DFT results

DFT-LDA run on Ti2ZrCN2 in I4mm, (110) surface, 6.5 Å film (remark: doubtful) finished: density of states within about 0.2 eV of the Fermi level = 0.300 states/eV per atom
DFT (PBEsol) run on Ti₃Hf, (0001) film, ~9 Å thick, outermost Hf replaced by Al finished: density of states within about 0.2 eV of the Fermi level = 1.424 states/eV per atom, spin polarisation near the Fermi level = -4.25 %, largest spin moment on one atom = 0.344 μB
DFT (PBEsol) run on Ti, (0001) film, about 12 Å thick, with In for the outermost Ti finished: density of states within about 0.2 eV of the Fermi level = 0.682 states/eV per atom
DFT-LDA run on CoNi in R-3m finished: density of states within about 0.2 eV of the Fermi level = 1.104 states/eV per atom, mean Fermi velocity = 3.370 10⁵ m/s, spin polarisation near the Fermi level = -69.94 %, largest spin moment on one atom = 1.542 μB; vs measured: CoNi (Fm-3m): ordered moment = 1.8 μB (for Co, neutron diffraction)
DFT (PBE) run on MoNaO₂(112̄0) in R3̄m, rhombohedral, 4.2 Å thick film finished: density of states within about 0.2 eV of the Fermi level = 0.596 states/eV per atom
DFT (PBEsol) run on NiSi, (001) film, about 8 Å thick finished: density of states within about 0.2 eV of the Fermi level = 0.433 states/eV per atom
DFT (PBEsol) run on α′-FeCo finished: density of states within about 0.2 eV of the Fermi level = 0.723 states/eV per atom, mean Fermi velocity = 3.386 10⁵ m/s, spin polarisation near the Fermi level = -60.31 %, largest spin moment on one atom = 2.776 μB; vs measured: ordered moment = 2.9 μB (for Fe, ordered alloy, neutron diffraction and magnetometer)
PBE+D3(BJ) run on TiSn2Se6 in C2/m, sheet, 2 layers finished: density of states within about 0.2 eV of the Fermi level = 0.239 states/eV per atom
DFT-LDA run on Si3CGe2 in P3m1, (11-20) surface, 7.2 Å film finished: density of states within about 0.2 eV of the Fermi level = 0.220 states/eV per atom
PW91 run on InTl(110) in Imma, orthorhombic, 5.6 Å thick film (remark: doubtful) finished: density of states within about 0.2 eV of the Fermi level = 0.626 states/eV per atom
PBE+D4 run on khatyrkite (CuAl₂), (101) surface plane, 5.6 Å thick film finished: density of states within about 0.2 eV of the Fermi level = 0.315 states/eV per atom
DFT (PBEsol) run on Zr₂HfCN₂(101̄0) in P3̄m1, trigonal, 11.2 Å thick film finished: density of states within about 0.2 eV of the Fermi level = 0.307 states/eV per atom
DFT (PBEsol) run on B2 PdMn(110) in Pm3̄m, cubic, 8.7 Å thick film (remark: not the ground state) finished: density of states within about 0.2 eV of the Fermi level = 0.560 states/eV per atom, spin polarisation near the Fermi level = -44.92 %
WC run on gold, (111) film, ~12 Å thick, outermost Au replaced by Ni finished: density of states within about 0.2 eV of the Fermi level = 1.535 states/eV per atom, spin polarisation near the Fermi level = -77.31 %, largest spin moment on one atom = 0.708 μB
revPBE run on ZnCo(101̄0) in P6/mmm, hexagonal, 15.5 Å thick film finished: density of states within about 0.2 eV of the Fermi level = 0.778 states/eV per atom, spin polarisation near the Fermi level = -60.26 %, largest spin moment on one atom = 1.490 μB
PBE+D3(BJ) run on Cu3Sn in P63/mmc, (0001) surface, 8.5 Å film finished: density of states within about 0.2 eV of the Fermi level = 0.282 states/eV per atom